Relaxed structures from a DFT study of Rh(MeCp) adsorbed on Rh(100)

They can include metastable forms and reference structures, such as a clean host or a free molecule. Learned potentials proposed many of the starting structures, and made any amorphous part.

A slab (C6H7Rh81), relaxed in rev-vdW-DF2 with the first 48 atoms held:
94
Lattice="10.7803 0 0 0 10.7803 0 0 0 25" pbc="T T F"
Rh 0 0 6
Rh 2.695 0 6
Rh 5.39 0 6
Rh 8.085 0 6
Rh 0 2.695 6
Rh 2.695 2.695 6
Rh 5.39 2.695 6
Rh 8.085 2.695 6
Rh 0 5.39 6
Rh 2.695 5.39 6
Rh 5.39 5.39 6
Rh 8.085 5.39 6
Rh 0 8.085 6
Rh 2.695 8.085 6
Rh 5.39 8.085 6
Rh 8.085 8.085 6
Rh 1.347 1.347 7.906
Rh 4.043 1.347 7.906
Rh 6.738 1.347 7.906
Rh 9.433 1.347 7.906
Rh 1.347 4.043 7.906
Rh 4.043 4.043 7.906
Rh 6.738 4.043 7.906
Rh 9.433 4.043 7.906
Rh 1.347 6.738 7.906
Rh 4.043 6.738 7.906
Rh 6.738 6.738 7.906
Rh 9.433 6.738 7.906
Rh 1.347 9.433 7.906
Rh 4.043 9.433 7.906
Rh 6.738 9.433 7.906
Rh 9.433 9.433 7.906
Rh 0 0 9.811
Rh 2.695 0 9.811
Rh 5.39 0 9.811
Rh 8.085 0 9.811
Rh 0 2.695 9.811
Rh 2.695 2.695 9.811
Rh 5.39 2.695 9.811
Rh 8.085 2.695 9.811
Rh 0 5.39 9.811
Rh 2.695 5.39 9.811
Rh 5.39 5.39 9.811
Rh 8.085 5.39 9.811
Rh 0 8.085 9.811
Rh 2.695 8.085 9.811
Rh 5.39 8.085 9.811
Rh 8.085 8.085 9.811
Rh 1.344 1.352 11.729
Rh 4.042 1.356 11.728
Rh 6.742 1.353 11.728
Rh 9.434 1.351 11.721
Rh 4.042 4.045 11.721
Rh 9.433 4.042 11.714
Rh 1.343 4.05 11.723
Rh 6.742 4.052 11.723
Rh 9.433 6.741 11.725
Rh 1.348 6.753 11.743
Rh 6.735 6.755 11.745
Rh 4.045 9.416 11.745
Rh 9.434 9.434 11.726
Rh 4.042 6.747 11.769
Rh 1.361 9.421 11.755
Rh 6.726 9.422 11.755
Rh 8.1 0.015 13.547
Rh 2.686 2.715 13.54
Rh 5.401 2.717 13.54
Rh 8.098 5.384 13.548
Rh 10.767 5.384 13.548
Rh 2.711 0.018 13.573
Rh 5.381 0.018 13.571
Rh 10.767 0.011 13.55
Rh 8.089 2.696 13.552
Rh 10.777 2.695 13.552
Rh 2.628 5.36 13.559
Rh 5.456 5.362 13.563
Rh 8.109 8.089 13.556
Rh 10.762 8.092 13.557
Rh 2.653 8.124 13.739
Rh 5.443 8.13 13.752
Rh 4.042 6.434 15.28
C 3.339 10.485 15.562
C 4.82 10.471 15.575
C 2.882 9.097 15.745
C 5.272 9.083 15.806
H 2.802 0.53 16.05
H 5.362 0.511 16.069
C 4.061 8.285 16.097
H 7.386 9.418 16.134
H 1.912 8.902 16.209
H 6.842 7.774 16.556
C 6.554 8.835 16.563
H 4.04 7.676 17.049
H 6.43 9.151 17.617

A slab (C6H7Rh81), relaxed in rev-vdW-DF2 with the first 48 atoms held:
94
Lattice="10.7803 0 0 0 10.7803 0 0 0 25" pbc="T T F"
Rh 0 0 6
Rh 2.695 0 6
Rh 5.39 0 6
Rh 8.085 0 6
Rh 0 2.695 6
Rh 2.695 2.695 6
Rh 5.39 2.695 6
Rh 8.085 2.695 6
Rh 0 5.39 6
Rh 2.695 5.39 6
Rh 5.39 5.39 6
Rh 8.085 5.39 6
Rh 0 8.085 6
Rh 2.695 8.085 6
Rh 5.39 8.085 6
Rh 8.085 8.085 6
Rh 1.347 1.347 7.906
Rh 4.043 1.347 7.906
Rh 6.738 1.347 7.906
Rh 9.433 1.347 7.906
Rh 1.347 4.043 7.906
Rh 4.043 4.043 7.906
Rh 6.738 4.043 7.906
Rh 9.433 4.043 7.906
Rh 1.347 6.738 7.906
Rh 4.043 6.738 7.906
Rh 6.738 6.738 7.906
Rh 9.433 6.738 7.906
Rh 1.347 9.433 7.906
Rh 4.043 9.433 7.906
Rh 6.738 9.433 7.906
Rh 9.433 9.433 7.906
Rh 0 0 9.811
Rh 2.695 0 9.811
Rh 5.39 0 9.811
Rh 8.085 0 9.811
Rh 0 2.695 9.811
Rh 2.695 2.695 9.811
Rh 5.39 2.695 9.811
Rh 8.085 2.695 9.811
Rh 0 5.39 9.811
Rh 2.695 5.39 9.811
Rh 5.39 5.39 9.811
Rh 8.085 5.39 9.811
Rh 0 8.085 9.811
Rh 2.695 8.085 9.811
Rh 5.39 8.085 9.811
Rh 8.085 8.085 9.811
Rh 1.348 1.348 11.733
Rh 4.043 1.348 11.729
Rh 6.737 1.348 11.734
Rh 9.433 1.348 11.74
Rh 1.355 4.035 11.718
Rh 4.042 4.042 11.734
Rh 6.73 4.035 11.718
Rh 9.433 4.05 11.743
Rh 1.341 6.736 11.741
Rh 4.042 6.737 11.741
Rh 6.743 6.737 11.741
Rh 9.432 6.738 11.748
Rh 1.355 9.441 11.717
Rh 4.043 9.433 11.733
Rh 6.73 9.44 11.718
Rh 9.433 9.426 11.741
Rh 2.695 -0.001 13.557
Rh 5.391 0 13.557
Rh 0.006 2.701 13.553
Rh 2.694 2.695 13.557
Rh 5.391 2.695 13.557
Rh 8.079 2.7 13.553
Rh 0.009 5.381 13.602
Rh 2.688 5.384 13.553
Rh 5.396 5.384 13.552
Rh 8.073 5.379 13.6
Rh 0.013 8.096 13.596
Rh 2.689 8.092 13.552
Rh 5.395 8.092 13.552
Rh 8.071 8.098 13.598
Rh 0.007 10.775 13.552
Rh 8.079 10.774 13.552
Rh 9.438 6.748 15.329
H 0.22 9.638 16.702
H 9.266 10.041 16.681
H 7.447 7.989 17.128
H 10.296 4.659 17.208
H 7.659 5.29 17.185
C 9.879 5.663 17.204
C 8.486 5.996 17.196
C 10.624 6.887 17.176
H 0.928 6.976 17.167
C 8.374 7.421 17.163
C 9.696 7.989 17.154
C 10.035 9.442 17.191
H 10.104 9.791 18.235

A slab (C6H7Rh81), relaxed in rev-vdW-DF2 with the first 48 atoms held:
94
Lattice="10.7803 0 0 0 10.7803 0 0 0 25" pbc="T T F"
Rh 0 0 6
Rh 2.695 0 6
Rh 5.39 0 6
Rh 8.085 0 6
Rh 0 2.695 6
Rh 2.695 2.695 6
Rh 5.39 2.695 6
Rh 8.085 2.695 6
Rh 0 5.39 6
Rh 2.695 5.39 6
Rh 5.39 5.39 6
Rh 8.085 5.39 6
Rh 0 8.085 6
Rh 2.695 8.085 6
Rh 5.39 8.085 6
Rh 8.085 8.085 6
Rh 1.347 1.347 7.906
Rh 4.043 1.347 7.906
Rh 6.738 1.347 7.906
Rh 9.433 1.347 7.906
Rh 1.347 4.043 7.906
Rh 4.043 4.043 7.906
Rh 6.738 4.043 7.906
Rh 9.433 4.043 7.906
Rh 1.347 6.738 7.906
Rh 4.043 6.738 7.906
Rh 6.738 6.738 7.906
Rh 9.433 6.738 7.906
Rh 1.347 9.433 7.906
Rh 4.043 9.433 7.906
Rh 6.738 9.433 7.906
Rh 9.433 9.433 7.906
Rh 0 0 9.811
Rh 2.695 0 9.811
Rh 5.39 0 9.811
Rh 8.085 0 9.811
Rh 0 2.695 9.811
Rh 2.695 2.695 9.811
Rh 5.39 2.695 9.811
Rh 8.085 2.695 9.811
Rh 0 5.39 9.811
Rh 2.695 5.39 9.811
Rh 5.39 5.39 9.811
Rh 8.085 5.39 9.811
Rh 0 8.085 9.811
Rh 2.695 8.085 9.811
Rh 5.39 8.085 9.811
Rh 8.085 8.085 9.811
Rh 1.351 1.348 11.716
Rh 6.744 1.341 11.746
Rh 9.442 1.347 11.733
Rh 4.049 4.034 11.746
Rh 9.443 4.049 11.722
Rh 1.355 4.051 11.713
Rh 1.346 6.738 11.713
Rh 4.043 6.731 11.725
Rh 6.737 6.74 11.727
Rh 9.431 6.743 11.721
Rh 1.348 9.428 11.715
Rh 4.05 9.433 11.738
Rh 9.421 9.442 11.735
Rh 4.058 1.347 11.754
Rh 6.733 4.027 11.751
Rh 6.73 9.454 11.759
Rh 0.039 2.714 13.535
Rh 0 5.398 13.549
Rh 2.686 5.396 13.549
Rh 8.096 5.402 13.545
Rh 0.002 8.079 13.549
Rh 2.684 8.077 13.544
Rh 8.094 8.063 13.548
Rh 0.037 10.767 13.536
Rh 2.664 2.74 13.587
Rh 8.127 2.7 13.567
Rh 5.393 5.401 13.556
Rh 5.383 8.071 13.551
Rh 2.658 10.724 13.575
Rh 5.461 2.721 13.732
Rh 5.442 10.755 13.719
Rh 8.152 10.752 13.696
Rh 3.83 1.324 15.243
C 6.344 2.144 15.617
C 7.819 2.306 15.599
C 6.068 0.663 15.678
C 8.409 0.97 15.68
C 7.382 10.745 15.752
H 9.431 0.808 16.03
H 8.286 3.156 16.11
H 6.833 8.679 16.093
H 5.795 2.812 16.3
H 5.33 0.294 16.443
H 8.558 9.042 16.38
C 7.537 9.437 16.477
H 7.324 9.578 17.553

A slab (C6H7Rh81), relaxed in rev-vdW-DF2 with the first 48 atoms held:
94
Lattice="10.7803 0 0 0 10.7803 0 0 0 25" pbc="T T F"
Rh 0 0 6
Rh 2.695 0 6
Rh 5.39 0 6
Rh 8.085 0 6
Rh 0 2.695 6
Rh 2.695 2.695 6
Rh 5.39 2.695 6
Rh 8.085 2.695 6
Rh 0 5.39 6
Rh 2.695 5.39 6
Rh 5.39 5.39 6
Rh 8.085 5.39 6
Rh 0 8.085 6
Rh 2.695 8.085 6
Rh 5.39 8.085 6
Rh 8.085 8.085 6
Rh 1.347 1.347 7.906
Rh 4.043 1.347 7.906
Rh 6.738 1.347 7.906
Rh 9.433 1.347 7.906
Rh 1.347 4.043 7.906
Rh 4.043 4.043 7.906
Rh 6.738 4.043 7.906
Rh 9.433 4.043 7.906
Rh 1.347 6.738 7.906
Rh 4.043 6.738 7.906
Rh 6.738 6.738 7.906
Rh 9.433 6.738 7.906
Rh 1.347 9.433 7.906
Rh 4.043 9.433 7.906
Rh 6.738 9.433 7.906
Rh 9.433 9.433 7.906
Rh 0 0 9.811
Rh 2.695 0 9.811
Rh 5.39 0 9.811
Rh 8.085 0 9.811
Rh 0 2.695 9.811
Rh 2.695 2.695 9.811
Rh 5.39 2.695 9.811
Rh 8.085 2.695 9.811
Rh 0 5.39 9.811
Rh 2.695 5.39 9.811
Rh 5.39 5.39 9.811
Rh 8.085 5.39 9.811
Rh 0 8.085 9.811
Rh 2.695 8.085 9.811
Rh 5.39 8.085 9.811
Rh 8.085 8.085 9.811
Rh 1.347 1.347 11.729
Rh 4.042 1.347 11.733
Rh 6.738 1.347 11.74
Rh 9.433 1.347 11.734
Rh 1.348 4.042 11.733
Rh 4.035 4.035 11.717
Rh 6.737 4.049 11.741
Rh 9.44 4.035 11.718
Rh 1.348 6.738 11.741
Rh 4.049 6.739 11.741
Rh 6.739 6.738 11.748
Rh 9.427 6.739 11.741
Rh 1.348 9.433 11.734
Rh 4.035 9.44 11.719
Rh 6.737 9.426 11.743
Rh 9.44 9.44 11.718
Rh 0 0 13.557
Rh 2.696 0 13.557
Rh 0 2.696 13.557
Rh 2.696 2.696 13.556
Rh 5.383 2.7 13.552
Rh 8.091 2.701 13.552
Rh 2.701 5.383 13.552
Rh 5.377 5.38 13.596
Rh 8.1 5.377 13.598
Rh 10.775 5.384 13.552
Rh 2.702 8.091 13.553
Rh 5.381 8.094 13.602
Rh 8.098 8.096 13.6
Rh 10.775 8.091 13.552
Rh 5.384 10.774 13.553
Rh 8.091 10.775 13.553
Rh 6.733 6.727 15.329
H 6.897 3.43 16.67
H 5.165 3.839 16.703
H 8.725 5.48 17.123
C 6.133 4.03 17.187
C 6.476 5.483 17.152
C 7.798 6.048 17.16
H 4.465 6.498 17.17
C 5.549 6.585 17.178
C 7.689 7.474 17.196
C 6.296 7.809 17.207
H 8.516 8.179 17.185
H 5.88 8.814 17.213
H 6.07 3.678 18.231

A slab (C6H7Rh81), relaxed in rev-vdW-DF2 with the first 48 atoms held:
94
Lattice="10.7803 0 0 0 10.7803 0 0 0 25" pbc="T T F"
Rh 0 0 6
Rh 2.695 0 6
Rh 5.39 0 6
Rh 8.085 0 6
Rh 0 2.695 6
Rh 2.695 2.695 6
Rh 5.39 2.695 6
Rh 8.085 2.695 6
Rh 0 5.39 6
Rh 2.695 5.39 6
Rh 5.39 5.39 6
Rh 8.085 5.39 6
Rh 0 8.085 6
Rh 2.695 8.085 6
Rh 5.39 8.085 6
Rh 8.085 8.085 6
Rh 1.347 1.347 7.906
Rh 4.043 1.347 7.906
Rh 6.738 1.347 7.906
Rh 9.433 1.347 7.906
Rh 1.347 4.043 7.906
Rh 4.043 4.043 7.906
Rh 6.738 4.043 7.906
Rh 9.433 4.043 7.906
Rh 1.347 6.738 7.906
Rh 4.043 6.738 7.906
Rh 6.738 6.738 7.906
Rh 9.433 6.738 7.906
Rh 1.347 9.433 7.906
Rh 4.043 9.433 7.906
Rh 6.738 9.433 7.906
Rh 9.433 9.433 7.906
Rh 0 0 9.811
Rh 2.695 0 9.811
Rh 5.39 0 9.811
Rh 8.085 0 9.811
Rh 0 2.695 9.811
Rh 2.695 2.695 9.811
Rh 5.39 2.695 9.811
Rh 8.085 2.695 9.811
Rh 0 5.39 9.811
Rh 2.695 5.39 9.811
Rh 5.39 5.39 9.811
Rh 8.085 5.39 9.811
Rh 0 8.085 9.811
Rh 2.695 8.085 9.811
Rh 5.39 8.085 9.811
Rh 8.085 8.085 9.811
Rh 1.348 1.348 11.715
Rh 4.041 1.347 11.722
Rh 6.737 1.348 11.728
Rh 9.428 1.348 11.727
Rh 1.341 4.037 11.722
Rh 4.037 4.038 11.728
Rh 9.42 4.043 11.743
Rh 1.342 6.738 11.724
Rh 4.033 6.738 11.729
Rh 6.753 6.738 11.743
Rh 1.341 9.439 11.722
Rh 4.037 9.438 11.728
Rh 9.42 9.432 11.743
Rh 6.748 4.053 11.752
Rh 9.423 6.738 11.771
Rh 6.748 9.423 11.752
Rh 0.007 0.014 13.548
Rh 5.379 0.013 13.549
Rh 0.007 2.681 13.549
Rh 5.379 2.682 13.549
Rh 2.673 5.38 13.54
Rh 2.673 8.095 13.54
Rh 2.695 0.003 13.552
Rh 8.08 0.018 13.558
Rh 2.695 2.692 13.552
Rh 8.08 2.677 13.558
Rh 0.025 5.32 13.562
Rh 5.378 5.402 13.571
Rh 5.378 8.073 13.572
Rh 0.025 8.156 13.562
Rh 8.034 5.34 13.748
Rh 8.035 8.136 13.748
Rh 9.705 6.738 15.266
C 5.735 5.996 15.561
C 5.735 7.478 15.561
C 7.131 5.552 15.758
C 7.131 7.922 15.759
H 4.916 5.455 16.056
H 4.915 8.02 16.055
H 7.308 4.583 16.235
C 7.913 6.738 16.215
H 7.307 8.892 16.236
C 8.483 6.737 17.635
H 9.097 5.847 17.846
H 9.069 7.643 17.857
H 7.638 6.719 18.35

A slab (C6H7Rh81), relaxed in rev-vdW-DF2 with the first 48 atoms held:
94
Lattice="10.7803 0 0 0 10.7803 0 0 0 25" pbc="T T F"
Rh 0 0 6
Rh 2.695 0 6
Rh 5.39 0 6
Rh 8.085 0 6
Rh 0 2.695 6
Rh 2.695 2.695 6
Rh 5.39 2.695 6
Rh 8.085 2.695 6
Rh 0 5.39 6
Rh 2.695 5.39 6
Rh 5.39 5.39 6
Rh 8.085 5.39 6
Rh 0 8.085 6
Rh 2.695 8.085 6
Rh 5.39 8.085 6
Rh 8.085 8.085 6
Rh 1.347 1.347 7.906
Rh 4.043 1.347 7.906
Rh 6.738 1.347 7.906
Rh 9.433 1.347 7.906
Rh 1.347 4.043 7.906
Rh 4.043 4.043 7.906
Rh 6.738 4.043 7.906
Rh 9.433 4.043 7.906
Rh 1.347 6.738 7.906
Rh 4.043 6.738 7.906
Rh 6.738 6.738 7.906
Rh 9.433 6.738 7.906
Rh 1.347 9.433 7.906
Rh 4.043 9.433 7.906
Rh 6.738 9.433 7.906
Rh 9.433 9.433 7.906
Rh 0 0 9.811
Rh 2.695 0 9.811
Rh 5.39 0 9.811
Rh 8.085 0 9.811
Rh 0 2.695 9.811
Rh 2.695 2.695 9.811
Rh 5.39 2.695 9.811
Rh 8.085 2.695 9.811
Rh 0 5.39 9.811
Rh 2.695 5.39 9.811
Rh 5.39 5.39 9.811
Rh 8.085 5.39 9.811
Rh 0 8.085 9.811
Rh 2.695 8.085 9.811
Rh 5.39 8.085 9.811
Rh 8.085 8.085 9.811
Rh 4.035 1.339 11.733
Rh 6.737 1.343 11.723
Rh 1.347 1.35 11.738
Rh 9.434 1.353 11.733
Rh 4.039 4.042 11.723
Rh 6.728 4.032 11.707
Rh 9.426 4.044 11.723
Rh 1.341 4.053 11.731
Rh 1.349 6.748 11.749
Rh 4.048 6.739 11.734
Rh 6.739 6.731 11.723
Rh 9.441 6.746 11.745
Rh 1.344 9.43 11.741
Rh 4.046 9.431 11.738
Rh 6.748 9.426 11.731
Rh 9.443 9.435 11.748
Rh 5.417 0.003 13.544
Rh 8.079 0.001 13.548
Rh 2.698 2.722 13.544
Rh 5.387 2.692 13.55
Rh 8.072 2.696 13.545
Rh 10.774 2.72 13.548
Rh 2.697 5.384 13.549
Rh 5.392 5.377 13.545
Rh 5.416 8.079 13.548
Rh 0.014 0.017 13.604
Rh 0.013 5.372 13.594
Rh 8.054 5.359 13.594
Rh 2.71 8.099 13.604
Rh 8.066 8.098 13.594
Rh 2.736 0.042 13.663
Rh 0.062 8.149 13.74
Rh 9.361 6.664 15.246
C 2.217 8.605 15.608
C 0.527 10.307 15.607
C 1.848 0.159 15.684
C 0.739 8.828 15.658
C 2.859 9.921 15.685
H 3.879 10.059 16.047
H 1.993 1.177 16.05
H 2.641 7.755 16.158
H 10.461 10.737 16.16
H 0.161 6.968 16.661
C 10.751 8.071 16.719
H 9.661 8.308 16.687
H 0.294 8.351 17.74
